Computed values

Q: What does LDA give for In5Sn (space group R32)?
A: The DOS near E_F (about ±0.2 eV) is 0.492 states/eV per atom.

Task: estimate the LDA+SOC result for the (001) face of Rb (rubidium) (space group I4/mmm) (16.0 Å thick layer) (remark: doubtful).
Answer: DOS near E_F (about ±0.2 eV) 1.091 states/eV per atom

Q: What does r2SCAN give for Pd4CaGe2(001) surface (space group P4_2/mnm) (9.6 Å thick layer)?
A: The DOS near E_F (about ±0.2 eV) is 0.609 states/eV per atom.

Task: estimate the HSE06 result for L10 IrTa.
Answer: DOS near E_F (about ±0.2 eV) 0.617 states/eV per atom and Fermi-surface average of v_F 7.417 10⁵ m/s

Task: estimate the SG4 result for the (100) surface of Zr2Si (space group I4/mmm) (5.8 Å film).
Answer: DOS near E_F (about ±0.2 eV) 1.130 states/eV per atom

Q: What does HISS give for Ga4Ag2Sc3(110) surface (space group C2/m) (11.8 Å thick layer)?
A: The DOS near E_F (about ±0.2 eV) is 0.264 states/eV per atom.

Task: estimate the r2SCAN result for WNbO4(110) surface (space group I4_1md) (9.8 Å thick layer).
Answer: DOS near E_F (about ±0.2 eV) 0.252 states/eV per atom

Q: What does PBEsol give for Ni2Ir(001) surface (space group I4/mmm) (15.4 Å thick layer)?
A: The DOS near E_F (about ±0.2 eV) is 1.780 states/eV per atom.

Q: What does vdW-DF-cx give for the (110) surface of TiPdNiGa (space group F-43m) (6.4 Å film)?
A: The DOS near E_F (about ±0.2 eV) is 0.683 states/eV per atom.

Task: estimate the r2SCAN+D3(BJ)+SOC result for Al5Rh4Ir (space group P4/mmm).
Answer: DOS near E_F (about ±0.2 eV) 0.223 states/eV per atom

Q: What does r2SCAN+SOC give for ordered Hf0.5Zr2.5Ru2(110) surface (space group P4/mmm) (4.6 Å thick layer) (remark: doubtful)?
A: The DOS near E_F (about ±0.2 eV) is 0.807 states/eV per atom.

Task: estimate the r2SCAN result for tetragonal cesium superoxide(001) surface (space group I4/mmm) (14.3 Å thick layer).
Answer: DOS near E_F (about ±0.2 eV) 2.387 states/eV per atom

Q: What does HSE06 give for a (100) film of Ta3W2Mo (about 8 Å thick (on the ordered crystal's own axes))?
A: The DOS near E_F (about ±0.2 eV) is 0.665 states/eV per atom.

Task: estimate the optPBE-vdW result for GaNiTa(11-20) surface (space group P-6m2) (8.2 Å thick layer).
Answer: DOS near E_F (about ±0.2 eV) 0.917 states/eV per atom

Task: estimate the PBEsol result for Al2CuPd2Y3Mg(010) surface (space group Amm2) (12.3 Å thick layer).
Answer: DOS near E_F (about ±0.2 eV) 0.680 states/eV per atom

Task: estimate the r2SCAN+SOC result for the (110) surface of RhPt5 (space group P4/mmm) (7.8 Å film) (remark: doubtful).
Answer: DOS near E_F (about ±0.2 eV) 1.550 states/eV per atom